Calculated properties

B1 MgO, Ti-Ga pair (TiMg–GaMg), most favourable atomic arrangement for each defect charge | HSE06 (remark: the supercell may bias an open shell's anisotropy; not checked against measurements) | formation energy relative to the unstrained crystal at -1.5% hydrostatic volume strain, charge -1, Fermi energy at the valence band edge: 259 meV | formation energy relative to the unstrained crystal at +1.5% hydrostatic volume strain, charge -1, Fermi energy at the valence band edge: -254 meV | change in defect formation energy at -2% biaxial strain in the (001) plane, most favorable orientation, charge state -1, Fermi level at the VBM: 397 meV | change in defect formation energy at +2% biaxial strain in the (001) plane, most favorable orientation, charge state -1, Fermi level at the VBM: -507 meV | change in defect formation energy at -1% strain under uniaxial stress along [110] for charge state -1, most favorable orientation, Fermi level at the VBM: 22 meV | change in defect formation energy at +1% strain under uniaxial stress along [110] for charge state -1, most favorable orientation, Fermi level at the VBM: -188 meV
interstitial O in amorphous In-Zn oxide (In:Zn = 5:1), at a site where it rests at charge 0 as a peroxide ion, with O bonded to Zn at 1.98 Å, Zn at 2.05 Å, In at 2.22 Å, and O bonded to Zn at 2.01 Å, In at 2.42 Å, In at 2.44 Å | HSE06 (relaxed in HSE06) (remark: a learned potential made the glass; not checked against measurements, and a related check on crystals missed; one site in one model; includes a lasting rearrangement of the glass; a lower form of another sort isn't counted) | E_CBM - E(-/2-): 1.05 eV | E(-/2-) - E_VBM: 0.91 eV
α-cristobalite SiO2(101) slab carrying 4.9 NH2 per nm² of surface, surface Si atom (bonded to 3 O, and to O of the adsorbate; 1.6 Å below the adsorbate-free surface's top heavy atom) beside reacted O3 (split into H2NO (with NH2 from the slab, with no bond to the surface) and O2 (on Si)), surface coverage 0.61 nm⁻² | HSE06 ΔSCF on r2SCAN+rVV10 geometries (remark: its lab check passed, but had no case like this; one of several forms of this termination; the surface is metastable, as it has a lower form; other products may be lower) | Si 2p3/2 binding energy (referenced to the vacuum level of the adsorbate-free surface, calibrated to one measured line): 107.12 eV | Si 2p3/2 chemical shift referenced to the substrate's own Si 2p3/2 line: 0.08 eV
bare Pt(111) surface, Ti atom (in C6H18N3Ti; bonded to 3 N, and to 3 Pt of the surface) of the adsorbed product of the step Ti(NMe2)4 → Ti(NMe2)3* + NMe2*, surface coverage 0.94 nm⁻² | RPBE ΔSCF on r2SCAN+rVV10 geometries (remark: not checked against measurements; the program warned about the relaxation's electronic state; the product may have lower forms; less sure for a transition metal in a compound) | core-level Ti 2p3/2 binding-energy shift (relative to Ti bonded to 4 N in gaseous Ti(NMe2)4, after adding the adsorbate-free surface's work function): 0.06 eV
wurtzite AlN (P63mc), Hf on Al's site next to a vacancy of N, net spin 0 μB at charge +2 and 1 μB at charge +1 | DD-r2SCAN (remark: the pair isn't bound at some charges; such values missed their lab check) | reorganization energy in charge state +2, from the optimized geometry of charge state +1: 0.75 eV | SHR in charge state +2, from the geometry of charge state +1: 15 | effective vibrational quantum ħΩ at charge +2 along the generalized coordinate Q between charge states +2 and +1: 43 meV | reorganization energy in charge state +1, from the optimized geometry of charge state +2: 0.77 eV | SHR in charge state +1, from the geometry of charge state +2: 14 | effective vibrational quantum ħΩ at charge +1 along the generalized coordinate Q between charge states +2 and +1: 45 meV
C (Fd-3m), Cd on C's site, charge -1, spin 1/2, about C3v symmetry, nucleus: C with 4 C at 1.52 to 1.55 Å, 5.38 Å from the atom with the most spin, mean of 3 alike | HSE06 | ¹³C isotropic hyperfine parameter a_iso: 9.28 MHz | anisotropic ¹³C HFC A_aniso (A∥ = A_iso + 2A_aniso): 1.25 MHz | Voronoi spin population of the atom: 0.009 electrons | s-projected spin magnetization within the atom's PAW sphere: 0.002 electrons | p-projected spin magnetization within the atom's PAW sphere: 0.005 electrons
PtCl2(CO)2 + Ga(CH3)3 → Pt(CH3)Cl(CO)2 + Ga(CH3)2Cl (gas-phase ligand exchange) | ωB97X-D3(BJ) | Pt–C internuclear separation for the new bond in the first-listed product: 2.07 Å | Mayer bond order of the first product's new platinum–carbon bond: 0.87 | Pt Hirshfeld charge (first product): 0.30 e | r_Ga–Cl (new bond in product 2): 2.17 Å | Mayer bond order (MBO) of the newly formed Ga–Cl bond in the second product: 1.04 | charge on the gallium centre in the second product by Hirshfeld partitioning: 0.53 e
monoclinic HfO2, F-Ca pair (FO–CaHf), net charge -1, at the O lattice position having 3 Hf atoms 2.04 to 2.14 Å away | r2SCAN (remark: such values missed their lab check, which had only other elements; the frozen core may make Hf's shifts 10 to 20% too large) | initial-state Hf 4f core-level binding energy shift relative to the pristine crystal for an atom 2.7 Å from the defect center: 0.02 eV | initial-state Hf 4f core-level binding energy shift relative to the pristine crystal for an atom 3.1 Å from the defect center: 0.08 eV | initial-state Hf 4f core-level binding energy shift relative to the pristine crystal for an atom 3.3 Å from the defect center: -0.42 eV | initial-state Hf 4f core-level binding energy shift relative to the pristine crystal for an atom 3.4 Å from the defect center: -0.41 eV
diamond cubic Si (Fd-3m), C on Si's site next to interstitial Na, net spin 1 μB at charge 0 and 0 μB at charge -1 | DD-r2SCAN (remark: one charge is never the lowest (negative U); the pair isn't bound at some charges; such barriers missed their lab check, and real ones can be far lower) | classical activation energy for electron capture at charge 0, from the CC diagram: 0.09 eV | Marcus barrier for conduction-band electron capture by the 0 charge state: 0.05 eV | activation barrier for capture of a hole at charge -1, Marcus model: 0.46 eV
MgZn3Se4 (P-43m), interstitial Ti, an ordered alloy | r2SCAN with HSE06 band edges (remark: a lower state may be missing) | ZPL (h⁺ capture at q = +1): 1.58 eV | Franck–Condon relaxation energy on hole trapping by the +1 charge state: 0.30 eV | mean phonon energy ħω for hole capture at q = +1: 25 meV | S (Huang–Rhys, lower bound) for h⁺ capture at q = +1: 11.9 | classical hole capture barrier from the configuration coordinate diagram (initial charge +1): 1.36 eV | luminescence band width at 300 K for capture of a hole by the defect with charge +1: 0.30 eV
ZrSi2 (Cmcm), P at an interstitial site (P_i), ground-state configuration, P substitutes on the Si sublattice and kicks the Si atom out, 3 Si + 4 Zr nearest neighbours, Si atoms displaced from ideal positions | r2SCAN | nearest P–Si separation: 2.34 Å | nearest P–Zr separation: 2.63 Å | d(P–V_Si) with the vacancy at the nearest ideal Si site: 0.38 Å
amorphous In-Ga-Zn oxide (In:Ga:Zn = 3:1:1), O atom (neighbours Ga at 1.86 Å (which has 4 O), Zn at 1.92 Å (4 O), In at 2.09 Å (6 O); 2.47 Å from the defect) at an O vacancy holding two H (charge 0; as two H on metals; the missing O was bonded to 1 In and 2 Ga; nearest metals Ga at 2.0 Å, Ga at 2.2 Å, In at 2.7 Å, In at 3.4 Å and In at 3.6 Å) | r2SCAN ΔSCF (remark: not checked against measurements; a learned potential made the glass) | oxygen 1s core-level binding energy minus its mean value in the film without defects: -0.23 eV
W (Im-3m), step along [01-1] (that of faces tilted towards (111)) on the (211) surface, single-layer height, without reconstruction | PBEsol (remark: not checked against measurements; not converged with the slab's thickness or the k-mesh; not resolved from the numerical error) | step interaction parameter A (E_int/L = A/w² for step length L and terrace width w): -499 meV Å
pristine Ir(111), band of the skeletal bend at CH bonded to two C and Ru (the higher in wavenumber of 2 such; one mode per cell) at the reacting site after the step Ru(EtCp)2 → C14H17Ru* + H* (Ru(EtCp)2 dissociates at a C-H bond of an ethyl's CH3), simulation cell of 1.0 nm² | rev-vdW-DF2 (remark: not checked against measurements; the product may have lower forms) | infrared intensity per cell for polarization perpendicular to the surface: 0.1 km/mol
bare Rh(111), surface Rh atom (bonded to 9 Rh, and to Mo of the adsorbate; 0.1 Å above the adsorbate-free surface's top heavy atom) beside reacted MoOCl4 (split into Cl2MoO (on Rh) and 2 × Cl (on Rh)), coverage 1.01 per nm² | r2SCAN ΔSCF on r2SCAN+rVV10 geometries (remark: its lab check passed, but had no case like this; other products may be lower) | Rh 3d5/2 core-level binding energy (CLBE, Fermi-level reference, aligned to one measured peak): 307.38 eV | Rh 3d5/2 chemical shift referenced to the substrate's own Rh 3d5/2 line: 0.16 eV | Rh 3d5/2 core-level shift excluding final-state screening, relative to the same line of the substrate: -0.14 eV | final-state contribution to the Rh 3d5/2 core-level shift relative to the substrate peak: 0.30 eV
CuCp(P(CH3)3)/H2O thermal ALD of Cu on Cu(111), doses: 10 Pa for 2 s then 100 Pa for 10 s, with 5 s purges | a mean-field microkinetic model on r2SCAN+rVV10//rev-vdW-DF2 (worse than guessing on published processes) (remark: this model missed its lab check; the precursor already loosens a ligand as it lands; the model has no sink for the precursor's carbon, so any that stays limits growth; saturation is unsure, as dense layers rebuild the surface; self-limited growth) | net Cu atom uptake per ALD cycle at 400 °C: 4.7 atoms/nm²
a shorted capacitor of polar (Pca21) Hf0.5Zr0.5O2 (111) between Rh(111) electrodes, 6 cation planes thick, ordered alloy, fcc Rh strained to fit the film, abrupt single-domain model, polarization counted from cubic fluorite, with 1 O removed for each outermost cation at its top interface, polarized toward the top interface, at the interface that the polarization points away from | r2SCAN+rVV10 (remark: not checked against measurements) | interlayer spacing between the last cation layer of the film and the first electrode layer: 2.84 Å | first-layer buckling of the electrode: 0.13 Å | electrode Bader charge (half nearest the interface): 0.78 e/nm² | average Bader charge per O atom in the film's outermost O layer: -1.23 e | maximum O–cation rumpling at the film's termination (positive for O outward): 0.94 Å
TiTaN2 (I41/amd), F trapped at a vacancy of Ti | r2SCAN+rVV10 on rescaled r2SCAN geometries (remark: not checked against measurements; the real crystal is probably full of vacancies, unlike this ideal one) | base-10 logarithm of the number of vacancies per host atom needed to bind half of the fluorine atoms at 100 °C: -23.1 | base-10 logarithm of the number of vacancies per host atom needed to bind half of the fluorine atoms at 400 °C: -13.0 | base-10 logarithm of the number of vacancies per host atom needed to bind half of the fluorine atoms at 800 °C: -8.4
ScN(211) surface (Fm-3m), bulk cleaved between layers separated by 0.92 Å, 15.6 Å slab with Sc and N in each outermost layer, after relaxation in the 1×1 cell, Sc lying 1.38 Å inward of the outermost atom | r2SCAN (remark: may depend on the slab's thickness) | z − z_bulk (z along the outward surface normal): -0.01 Å | lateral displacement relative to the bulk-terminated position: 0.12 Å | partial charge from Bader analysis: 1.89 e | nearest Sc–N separation: 2.126 Å
gaseous Sb(SiH3)2, name: bis(silyl)antimony | binary-encounter-Bethe (BEB) theory on Hartree-Fock orbitals with an ωB97M-V threshold (remark: this method missed its lab check) | maximum total ionisation cross section by electron impact: 14.0 Å²
cubic BN, Fe at an interstitial site (Fe_i), lowest-energy structure on the migration pathway | HSE06 (remark: a rival form or path lies close; not checked against measurements) | Ω_rel at q = 0: 16.1 Å³
bare Au(111), ordered monolayer of the phosphonic acid C4H11O3P (R-PO(OH)2 → RPO3* + H2, R = butyl), 4.58 molecules per nm², 1 per cell | rev-vdW-DF2 (remark: this kind of calculation missed its lab check; such changes were mostly too negative; without the herringbone reconstruction) | change in work function after coating (Δφ): -0.06 eV
(100) HfF4, ligand transfer F* + SiCl4 → Cl* + SiFCl3, which hands Cl to a top Hf atom (originally bonded to 6 F; already with 1 Cl in place of as many F), cell area 1.52 nm² | transition-state theory on ωB97M-V//r2SCAN+rVV10 (remark: r2SCAN+rVV10 missed its lab check on barriers) | log10 of the rate of passing over the activation barrier in s⁻¹ per available site, gas reactant at 1 Torr, 150 °C: -3.8 | log10 of the rate of passing over the activation barrier in s⁻¹ per available site, gas reactant at 1 Torr, 250 °C: -3.0 | log10 of the rate of passing over the activation barrier in s⁻¹ per available site, gas reactant at 1 Torr, 350 °C: -2.5 | log10 k (k in s⁻¹) at 150 °C, starting from the adsorbed state: 1.1 | log10 k (k in s⁻¹) at 250 °C, starting from the adsorbed state: 3.0 | log10 k (k in s⁻¹) at 350 °C, starting from the adsorbed state: 4.4
beta-Ga2O3 (C2/m), Fe on Ga's site next to Li on Ga's site, in its lowest form at each charge | HSE06 (remark: the supercell may bias an open shell's anisotropy; not checked against measurements) | slope of the defect formation energy versus biaxial strain in the (001) plane (tensile positive) for charge state 0: 23 meV/% | strain derivative of the defect formation energy under uniaxial tension along [100], charge state 0: 28 meV/%